TiPt<sub>2</sub>Se<sub>4</sub>Te<sub>2</sub> (space group P-3m1, trigonal), +2% uniaxial strain parallel to [11-20] | HSE06+D3(BJ) | calculated energy band gap: 0.00 eV
GaAl<sub>6</sub>Sb<sub>4</sub>As<sub>3</sub> (space group R3m, rhombohedral) | HSE06 | calculated energy band gap: 0.95 eV
La<sub>4</sub>O<sub>4</sub>TeS (space group Cmmm, orthorhombic), biaxially strained by +1.6% in the (100) plane | MN15-L | calculated energy band gap: 2.58 eV
GaNbO<sub>4</sub> (space group F-43m, cubic), keeping the AlNbO<sub>4</sub> lattice | MS2 | calculated energy band gap: 5.48 eV
In2AlGaS4 (space group P1), on the lattice of In2AlGaSe4 | MGGAC | calculated energy band gap: 1.54 eV
In<sub>3</sub>GaO<sub>6</sub> (space group R3, rhombohedral) | DD-RSH-CAM | calculated energy band gap: 4.15 eV
IrPd<sub>3</sub>Al<sub>4</sub> (space group P4/mmm, tetragonal) | HSE06 | calculated energy band gap: 0.00 eV
MgTaAu<sub>2</sub> (space group P4/mmm, tetragonal) | HSE03 | calculated energy band gap: 0.00 eV